Nd5Ge3C (P63/mcm) was studied in r2SCAN meta-GGA, where its unscreened plasma energy of free electrons equals 1.63 eV, its least unscreened plasma energy over polarisations equals 0.98 eV, its lowest plasmon equals 14.01 eV, its sunlight absorbed by an opaque piece equals 54 %, its daylight through a 10 nm film equals 30 % and its width of hyperbolic range equals 0.00 eV.
Within HSE06 hybrid DFT, BaFe2(SeO3)4 (P2/c) is found to have a calculated band gap of 3.5 eV.
MgCu2Al intermetallic (P63/mmc) was studied in r2SCAN meta-GGA, where its absorption of a small sphere in water (400 to 700 nm) equals 17 μm²/μm³ and its absorption of a small sphere in water (700 to 1350 nm) equals 5.1 μm²/μm³.
Sc2HfAl9 intermetallic (P4/mmm) was studied in r2SCAN meta-GGA, where its states at the Fermi level equals 0.30 per eV per atom.
Within r2SCAN meta-GGA, LaPt2B (P6222) is found to have a reflectance (450 nm) of 43 %, a reflectance (550 nm) of 46 %, a reflectance (633 nm) of 49 % and a reflectance (650 nm) of 52 %.
Within r2SCAN meta-GGA, YSe3O9 (Cc) is found to have a magnetisation of 0.050 T.
MnPt6Al5 intermetallic (C2/m) was studied in r2SCAN meta-GGA, where its largest spin moment within a sphere equals 4.06 μB.
Within r2SCAN meta-GGA, Pd3Au3Ga2 intermetallic (P-62m) is found to have a unscreened plasma energy of free electrons of 6.10 eV, a least unscreened plasma energy over polarisations of 5.37 eV, a plasmonic quality −ε1/ε2 at 633 nm of 0.53, a sunlight absorbed by an opaque piece of 35 %, a daylight through a 10 nm film of 37 % and a width of hyperbolic range of 0.00 eV.
Within r2SCAN meta-GGA, La4GaSiN (Cmcm) is found to have a states at the Fermi level per eV per atom of its element (La 5d) of 0.53, a states at the Fermi level per eV per atom of its element (La 4f) of 0.074, a states at the Fermi level per eV per atom of its element (Ga 4s) of 0.024, a states at the Fermi level per eV per atom of its element (Ga 4p) of 0.67, a states at the Fermi level per eV per atom of its element (Si 3p) of 0.10 and a states at the Fermi level per eV per atom of its element (N 2p) of 0.028.
FeRh5Al6 intermetallic (Immm) was studied in r2SCAN meta-GGA, where its plasma frequency equals 3.93 eV, its rms Fermi velocity equals 7.09 ×10⁵ m/s, its resistivity times mean free path equals 26.0 ×10⁻¹⁶ Ω m², its lowest plasma frequency equals 3.93 eV, its highest plasma frequency equals 3.94 eV and its resistivity times mean free path along best axis equals 25.2 ×10⁻¹⁶ Ω m².
ZrAgB (Cmcm) was studied in r2SCAN meta-GGA (remark: metallic, and in good metals electrons carry most of the heat), where its bulk over shear modulus equals 1.63, its longitudinal sound speed equals 5.95 km/s, its transverse sound speed equals 3.46 km/s, its mean sound speed equals 3.84 km/s, its Debye temperature equals 469 K and its minimum lattice thermal conductivity equals 1.2 W/(m K).
Within r2SCAN meta-GGA, Fe4CoAl intermetallic (P4/mmm) is found to have a wavelength (dip in reflectance) of 430 nm and a reflectance (dip in reflectance) of 50 %.
Sr4CuIn3 intermetallic (Pmm2) was studied in r2SCAN meta-GGA, where its energy of formation equals -0.4 eV per atom.
potassium metavanadate (Pbcm) was studied in r2SCAN shifted to the HSE06 gap, where its refractive index at 589 nm (along a) equals 1.96, its refractive index at 589 nm (along b) equals 1.97 and its refractive index at 589 nm (along c) equals 1.81. When it is measured, the refractive index is 1.72 (at 589 nm, least principal value).
Within r2SCAN meta-GGA, SrCu2Ga2Al intermetallic (Cmcm) is found to have a quadrupole coupling size (Cu) of 9.96 MHz, a highest NQR line (Cu) of 5.31 MHz, a field gradient Vzz (Ga) of -6.77 ×10²¹ V/m², a field gradient's asymmetry (Ga) of 0.58, a quadrupole coupling size (Ga) of 28.0 MHz and a highest NQR line (Ga) of 14.8 MHz.
Within r2SCAN shifted to the HSE06 gap, the cesium praseodymium molybdenum oxide CsPrMo2O8 (Pccm) is found to have a refractive index at 589 nm (along a) of 2.00, a refractive index at 589 nm (along b) of 1.99 and a refractive index at 589 nm (along c) of 1.96.